Simulation summary

optB86b-vdW run on KNbO₃ (Pm3̄m) finished: lattice constant a = 4.004 Å [experiment: a = 4.022 Å (cubic, phase above 435 C)]